Calculated properties

4H-silicon carbide, defect pair of interstitial C and a vanadium-on-Si substitution, most stable geometry for each charge state
functional: HSE06 hybrid DFT
remark: the spin is unsure; a charge isn't stable at this strain; not checked against measurements
CTL (+1/0) referenced to the valence band edge, -2% in-plane biaxial strain on (001): 1.630 eV